{"formula": "ordered Ta0.5Nb0.5Pd2", "sg": "Cmmm, No. 65", "xc": "LDA", "mean density of states in a window of roughly ±0.2 eV centred on EF [states/eV per atom]": 0.633}
{"formula": "B11 TiAu", "sg": "P4/nmm, No. 129", "case": "uniaxial ε_[001] = +1.6%, ε⊥ = 0", "xc": "vdW-DF", "mean density of states in a window of roughly ±0.2 eV centred on EF [states/eV per atom]": 0.556, "Fermi-surface average of vF [10⁵ m/s]": 3.928}
{"formula": "YbPt5", "sg": "Cm, No. 8", "case": "(001) plane strained biaxially by +1%", "xc": "PBEsol", "remark": "doubtful: the average over energy may be far from the value at the Fermi level itself, and can even change the other way", "mean density of states in a window of roughly ±0.2 eV centred on EF [states/eV per atom]": 3.167}
{"formula": "HfTi2Cr2N5", "sg": "R3m, No. 160", "case": "(0001) plane strained biaxially by +0.8%", "xc": "PBEsol", "mean density of states in a window of roughly ±0.2 eV centred on EF [states/eV per atom]": 0.416, "electron spin polarization in an energy window around EF [%]": 8.39, "maximum atom-resolved spin moment [Bohr magnetons]": 2.196, "E_strained − E_unstrained [meV atom⁻¹]": 1.911, "average of the two in-plane principal stresses (tension taken as positive) [GPa]": 4.186}
{"formula": "LaGaPBi", "sg": "C2221, No. 20", "xc": "PBEsol", "remark": "doubtful", "mean density of states in a window of roughly ±0.2 eV centred on EF [states/eV per atom]": 0.051}
{"formula": "Nb5MnPt4", "sg": "P4/mmm, No. 123", "case": "in the Nb5MnRh4 lattice", "xc": "BEEF-vdW", "mean density of states in a window of roughly ±0.2 eV centred on EF [states/eV per atom]": 0.897}
{"formula": "6R-TaS2", "sg": "R3m", "case": "+1.2% shear strain between [11-20] and [0001]", "xc": "r2SCAN+D3(BJ)", "mean density of states in a window of roughly ±0.2 eV centred on EF [states/eV per atom]": 0.563, "E_strained − E_unstrained [meV atom⁻¹]": 0.135, "shearing stress [GPa]": 0.201}
{"formula": "MoRuCo", "sg": "Amm2, No. 38", "case": "(001) plane strained biaxially by +1%", "xc": "PBEsol", "mean density of states in a window of roughly ±0.2 eV centred on EF [states/eV per atom]": 1.039, "E_strained − E_unstrained [meV atom⁻¹]": 4.284, "average of the two in-plane principal stresses (tension taken as positive) [GPa]": 5.198}
{"formula": "Ag2CuAu3", "sg": "P3m1, No. 156", "xc": "vdW-DF", "mean density of states in a window of roughly ±0.2 eV centred on EF [states/eV per atom]": 0.285}
{"formula": "Ca3PdGa3Ge2", "sg": "P-62m", "case": "+3% biaxial strain in the (0001) plane, other dimensions held", "xc": "v2-sregTM", "mean density of states in a window of roughly ±0.2 eV centred on EF [states/eV per atom]": 0.323}
{"formula": "Ta3Pd2", "sg": "I4/mmm, No. 139", "case": "+3% biaxial (100) strain at constant perpendicular cell length", "xc": "r2SCAN", "mean density of states in a window of roughly ±0.2 eV centred on EF [states/eV per atom]": 0.702, "E_strained − E_unstrained [meV atom⁻¹]": 37.16, "average of the two in-plane principal stresses (tension taken as positive) [GPa]": 10.95}
{"formula": "Mo5Ag2", "sg": "C2/m, No. 12", "case": "in the Mo5Cu2 lattice", "xc": "BEEF-vdW", "mean density of states in a window of roughly ±0.2 eV centred on EF [states/eV per atom]": 0.758}